Crystal	Symmetry	System	Functional	Remark	Volume [Å³/atom]
GaAl2As2Sb	Cm	-	MACE-MPA-0+D3(BJ) (machine-learned potential)	-	24.6
TaNbP2	Imm2	+1% biaxial strain in the (001) plane	PBE	-	16.1
Sc8AlInN10	R-3m	at 9 GPa	PBE	-	10.9
IrPtSi2	P21/m	-	PBEsol	-	14.5
SnPb2Si3Ge6	P31m	-1.6% biaxial strain in the (0001) plane	r2SCAN	-	25.1
ZrSe2	P42/nmc	-	GFN1-xTB (tight binding)	-	23.9
Zr5CuPb3	P63/mcm	+0.5% biaxial strain in the (0001) plane	EAM (force field)	doubtful: it relaxed to a cell whose proportions differ from the given one's by over 8%	26.4
TaSnSi8C10	R3m	-	GFN1-xTB (tight binding)	-	11.7